Computed values

Q: What does r2SCAN+rVV10 give for Y7RuBr12 (R-3)?
A: The formation energy is -1.8 eV per atom.

Task: estimate the DFT-r2SCAN result for Ca2Pd3Al9 (C2/c).
Answer: formation energy -0.7 eV per atom